rev-vdW-DF2 run on H* on Si-terminated TaSi₂(101̄2) pre-covered with 7.9 Si nm⁻², surface cell area 1.53 nm² (remark: this method missed its lab check on clean surfaces) finished: H₂(g)-referenced formation energy = -0.08 eV, shift in adsorption energy vs. the clean surface (positive if weaker) = 0.27 eV
r²SCAN run on H interstitial close to the Ge(111)/GeO₂ interface, 5.8 Å into the amorphous GeO2 from interface 1, bonded to 1 O at charge +1, bonded to 1 O at charge -1, Fermi level at the VBM of Ge, against H2 molecules (remark: one site in one model; includes a wider rearrangement of the stack; its depth differs with its charge; not checked against measurements) finished: E_f (q = +1) = 0.13 eV
optB88-vdW//rev-vdW-DF2 run on SiHCl₂ adsorbed on Ni-terminated δ-Ni₂Si(100) (axes b < a < c) precovered with 2.9 PF₃ per nm², surface cell area 1.05 nm² (remark: the same calculation in rev-vdW-DF2 missed its lab check on clean surfaces; the layer rearranges into a higher form than its reference, and a lower one may exist) finished: ΔE_form with HCl, SiH₄ and H₂ gases as the energy reference = -3.14 eV, shift in adsorption energy vs. the clean surface (positive if weaker) = 0.10 eV
RPBE//rev-vdW-DF2 run on NH2NH adsorbed on Ir(111) precovered with 7.8 CO per nm², 1.03 nm² cell (remark: the same calculation in rev-vdW-DF2 missed its lab check on clean surfaces; the layer rearranges into a higher form than its reference, and a lower one may exist) finished: reaction energy of formation from gaseous NH₃ and gaseous H₂ = 2.18 eV, shift in adsorption energy vs. the clean surface (positive if weaker) = 0.76 eV
r²SCAN+rVV10//rev-vdW-DF2 run on atomic H on H-precovered (8.5 nm⁻²) Al/Ni-terminated NiAl(110), surface cell area 1.64 nm² (remark: the same calculation in rev-vdW-DF2 missed its lab check on clean surfaces) finished: H₂(g)-referenced formation energy = -0.07 eV
HSE06 run on interstitial H near the interface of HfO2 on Ge(001), 0.2 Å into the Ge from interface 1, the upper (001) face of Ge against HfO2, bonded to 1 O at charge +1, bonded to 1 O at charge -1, Fermi level at the VBM of Ge, against H2 molecules (remark: one site in one model; the H stays a proton, with its electrons on the stack's own atoms; not checked against measurements) finished: E_f (q = -1) = 0.24 eV
r²SCAN run on V_Ga near the interface of SiO₂ with the (11̄00) face of GaN, 4.3 Å into the GaN from interface 2, at a site bonded to 4 N, Fermi level at the VBM of GaN, against α-Ga (remark: one site in one model; the defect moves or rebonds away from this site; not converged with the cell's size; not checked against measurements) finished: E_f (q = +4) = 7.09 eV, E_f (q = +3) = 6.52 eV, E_f (q = +2) = 7.03 eV
HSE06 run on F interstitial near the amorphous Al₂O₃/amorphous InGaZnO₄ interface, 0.2 Å into the amorphous Al2O3 from interface 1, bonded to 2 Al at charge +1, bonded to 3 Al at charge -1, Fermi level at the VBM of amorphous InGaZnO4, against F2 molecules (remark: one site in one model; includes a wider rearrangement of the stack; not checked against measurements) finished: E_f (q = 0) = -0.84 eV
RPBE//rev-vdW-DF2 run on CCCHCHCC on the mixed silicon/titanium-terminated Ti₅Si₃ (0001) surface (remark: the same calculation in rev-vdW-DF2 missed its lab check; the program warned about an electronic state) finished: reaction energy of formation from gaseous CH₄ and gaseous H₂ = 8.64 eV
r²SCAN run on near-interfacial C_i defect in the SiO₂-on-Si(001) structure (model #2), 1.3 Å into the Si from interface 1, bonded to 3 Si at charge +1, bonded to 3 Si at charge -2, Fermi level at the VBM of Si, against graphite (remark: one site in one model; includes a wider rearrangement of the stack; the defect moves or rebonds away from this site; not checked against measurements) finished: E_f (q = +1) = 2.30 eV
optB88-vdW//rev-vdW-DF2 run on C2 adsorbed on Al-terminated Ni2Al3(10-11) (remark: the same calculation in rev-vdW-DF2 missed its lab check) finished: reaction energy of formation from gaseous CH₄ and gaseous H₂ = 3.29 eV
optB88-vdW//rev-vdW-DF2 run on Hf(CH₃) on the mixed hafnium/nitrogen-terminated HfN (100) surface (remark: the same calculation in rev-vdW-DF2 missed its lab check) finished: formation energy, ΔE_form, using solid Hf, CH₄ gas and H₂ gas as references = 1.45 eV
RPBE//rev-vdW-DF2 run on CH₂CH₂OH on CH₂CHCHCH₂-precovered Ru(0001) (2.0 CH₂CHCHCH₂/nm²), surface cell area 1.02 nm² (remark: the same calculation in rev-vdW-DF2 missed its lab check on clean surfaces) finished: ΔE_form with CH₄, H₂O and H₂ gases as the energy reference = 2.89 eV, shift in adsorption energy vs. the clean surface (positive if weaker) = 0.39 eV
HSE06 run on N on Si's site near the interface of pseudomorphic Si0.75Ge0.25 on Si(001), 0.3 Å into the Si from interface 1, at a site bonded to 4 Si, Fermi level at the VBM of Si0.75Ge0.25, against N2 molecules and Si (remark: one site in one model; not checked against measurements) finished: E_f (q = +1) = 1.53 eV, E_f (q = 0) = 1.66 eV, E_f (q = -1) = 2.27 eV
HSE06 run on N vacancy near the interface of Si₃N₄ on polar Al₀.₂₅Ga₀.₇₅N surfaces, 1.5 Å into the amorphous Si3N4 from interface 1, the metal face, (0001), of Al0.25Ga0.75N against Si3N4, at a site bonded to 1 Ga + 2 Si, Fermi level at the VBM of Al0.25Ga0.75N, against N2 molecules (remark: one site in one model; the defect moves or rebonds away from this site; not converged with the cell's size; not checked against measurements) finished: E_f (q = +1) = -0.33 eV, E_f (q = 0) = 2.42 eV, E_f (q = -1) = 4.63 eV
r²SCAN run on substitutional zirconium (Zr_Al) near the interface in an amorphous ZrO₂-on-Al₂O₃ stack, both layers amorphous, 1.0 Å into the amorphous Al2O3 from interface 1, at a site bonded to 5 O, Fermi level at the VBM of amorphous ZrO2, against hcp Zr and fcc Al (remark: one site in one model; not checked against measurements) finished: E_f (q = +1) = -3.47 eV, E_f (q = 0) = 0.45 eV
HISS run on O interstitial adjacent to the Ga-terminated GaAs(001)/Al₂O₃ interface, 1.0 Å into the amorphous Al2O3 from interface 2, the lower cation-terminated (001) face of GaAs against Al2O3, bonded to 1 Al + 2 Ga at charge +2, bonded to 1 Al + 2 Ga at charge -2, Fermi level at the VBM of GaAs, against O2 molecules (remark: one site in one model; includes a wider rearrangement of the stack; the defect moves or rebonds away from this site; not converged with the cell's size; not checked against measurements) finished: E_f (q = 0) = -1.81 eV
r²SCAN+rVV10//rev-vdW-DF2 run on SiHOC(CF₃)(CHC(CF₃)(O))(ads) on Rh(100) (remark: the same calculation in rev-vdW-DF2 missed its lab check; some starts fell apart, so it may be short-lived) finished: formation energy with gas-phase H₂O, CH₄, SiH₄, HF and H₂ molecules as reference = 5.77 eV
optB88-vdW//rev-vdW-DF2 run on SiH3 adsorbed on Si-terminated tetragonal MoSi2(112) precovered with 3.6 (Cp) per nm², 1.65 nm² cell (remark: the same calculation in rev-vdW-DF2 missed its lab check on clean surfaces; the layer rearranges into a higher form than its reference, and a lower one may exist; the search may have missed a lower arrangement of the layer) finished: reaction energy of formation from gaseous SiH₄ and gaseous H₂ = -0.16 eV
RPBE//rev-vdW-DF2 run on CH₂N adsorbed on the ScSi (010) face terminated by scandium and silicon (c axis shortest, b axis longest) (remark: the same calculation in rev-vdW-DF2 missed its lab check) finished: ΔE_form with CH₄, NH₃ and H₂ gases as the energy reference = 1.45 eV
r²SCAN+rVV10//rev-vdW-DF2 run on Ti(NH2)Cp2 adsorbed on N/Ti-terminated TiN(100) (remark: the same calculation in rev-vdW-DF2 missed its lab check) finished: formation energy ΔEf with respect to solid titanium and gaseous CH₄, NH₃ and H₂ = 8.89 eV
rev-vdW-DF2 run on Mo(N(CH3)2)3 adsorbed on Mo(321) precovered with 7.2 C per nm², 1.67 nm² cell (remark: this method missed its lab check on clean surfaces; the surface itself rearranges) finished: formation energy ΔEf with respect to solid molybdenum and gaseous CH₄, NH₃ and H₂ = 2.20 eV, shift in adsorption energy vs. the clean surface (positive if weaker) = -0.42 eV
r²SCAN+rVV10//rev-vdW-DF2 run on cyclo[CCCCHCH] adsorbed on Al-terminated D0₂₃-ZrAl₃(110) (remark: the same calculation in rev-vdW-DF2 missed its lab check) finished: reaction energy of formation from gaseous CH₄ and gaseous H₂ = 7.44 eV
HISS run on substitutional nitrogen (N_O) near the interface in an amorphous HfO₂-on-In₃GaZn₂O₈ stack, both layers amorphous, 0.5 Å into the amorphous In3GaZn2O8 from interface 1, at a site bonded to 1 Ga + 1 Hf + 1 Zn, Fermi level at the VBM of amorphous In3GaZn2O8, against N2 molecules and O2 molecules (remark: one site in one model; includes a wider rearrangement of the stack; not checked against measurements) finished: E_f (q = -1) = 7.65 eV